Calculated properties

According to HSE06, a Si dangling bond (backed by two Si and one Ge, a model of the Pb1 centre) near the interface of SiO2 on Si0.5Ge0.5(001) with the in-plane lattice parameter of the Si0.5Ge0.5 fixed to that of Si (1.0 Å into the Si0.5Ge0.5 from interface 1, total charge +1, reaction: Si-H + H on an anion → bare Si + H2) (remark: one path at one site in one model; the products have a lower arrangement; this method missed its lab check) has a reverse barrier of 0.21 eV.
At the ωB97M-V//ωB97X-D3(BJ) level, gaseous CrCp2 (name: bis(cyclopentadienyl)chromium) (remark: the singlet is spin-contaminated, so the true gap is probably about twice this) shows a singlet energy relative to the triplet (without ZPE) of 0.36 eV.